DFT results

When a Ga atom (bonded to 4 O and 1 H; to 4 O without the defect; 1.76 Å from the defect) at an O vacancy with one H 4.0 Å away (charge +1; as H on metal; the missing O was bonded to 3 Ga; the metals nearest to the vacant site are Ga at 1.7 Å, Ga at 2.1 Å, Ga at 2.4 Å, Ga at 3.0 Å and Ga at 3.4 Å) in amorphous gallium zinc oxide with an atomic Ga:Zn ratio of 5:1 is calculated with LAK on r2SCAN geometries (remark: such values missed their lab check; a learned potential made the glass; includes a lasting rearrangement of the glass), the ⁷¹Ga quadrupole coupling C_Q (eQV_zz/h) is 21.9 MHz. We ran r2SCAN on a Ga atom (bonded to 5 O; 3.10 Å from the defect) at interstitial H (charge -1; as a hydroxyl; nearest metals Ga at 2.4 Å, In at 2.8 Å, Ga at 2.9 Å, Ga at 3.1 Å and Ga at 3.4 Å) in amorphous In-Ga oxide (In:Ga = 1:2) (remark: such values missed their lab check; a learned potential made the glass; metals trap two of the electrons, and in HSE06 such forms are almost never as stable as charge +1) and found that its ⁷¹Ga quadrupole coupling C_Q (eQV_zz/h) is 15.7 MHz and its quadrupole asymmetry parameter η is 0.50. We ran r2SCAN on a Ga atom (bonded to 5 O and 1 H; to 6 O without the defect; 2.19 Å from the defect) at an O vacancy holding one H (charge -1; as H on metal; the missing O was bonded to 3 Ga; nearest metals Ga at 2.0 Å, Ga at 2.2 Å, Ga at 2.2 Å, Ga at 3.4 Å and In at 3.5 Å) in amorphous indium gallium oxide with an atomic In:Ga ratio of 1:5 (remark: such values missed their lab check; a learned potential made the glass; it may ionize in a larger cell; metals trap two of the electrons, and in HSE06 such forms are almost never as stable as charge +1) and found that its ⁷¹Ga quadrupole coupling C_Q (eQV_zz/h) is -14.6 MHz and its quadrupole asymmetry parameter η is 0.64. When a Ga atom (bonded to 4 O at 1.83 to 1.91 Å) (the highest in coupling of 3 such) in amorphous indium gallium zinc oxide with an atomic ratio of In:Ga:Zn = 1:4:1 (melt-quench model no. 8, without defects) is calculated with r2SCAN with semicore states (remark: such values missed their lab check; a learned potential made the glass), the ⁷¹Ga quadrupole coupling C_Q (eQV_zz/h) is 12.9 MHz. When a Ga atom (bonded to 4 O; 3.35 Å from the defect) at an O vacancy holding one H (charge -1; as H on metal; the missing O was bonded to 3 Ga; nearest metals Ga at 1.6 Å, Ga at 1.9 Å, Ga at 2.1 Å, Ga at 3.2 Å and Ga at 3.4 Å) in amorphous Ga2O3 is calculated with LAK on r2SCAN geometries (remark: such values missed their lab check; a learned potential made the glass; metals trap two of the electrons), the ⁷¹Ga quadrupole coupling C_Q (eQV_zz/h) is 12.2 MHz.